When a Sb_S center (site 3 of 3) in TiPtS3Se (P3m1, trigonal) (1-in-12 replacement) is calculated with vdW-DF-C09, the theoretical E_LUMO − E_HOMO is 0.000 eV.
When La2Zn2In(100) surface (P4/mbm, tetragonal) (film 14.4 angstroms in thickness) is calculated with PBEsol, the E_vac − E_F is 2.93 eV.